isolated slab with 6 metal-atom layers built from bulk ferroelectric Pca21 HfO2 in the (010) orientation, polar axis c, 2×1 cell, bare, doped with 1 Al for Hf and 1 interstitial H per 53 Å² cell, dopants in the second cation layer at the face with the higher vacuum level before doping / LDA on r2SCAN+rVV10 geometries (remark: not checked against measurements) / ΔE_sol(Al) (corundum + H2O in, monoclinic HfO2 out): -0.742 eV per Al / doping-induced change in the vacuum-level step (face with the higher undoped vacuum level minus face with the lower): -0.33 eV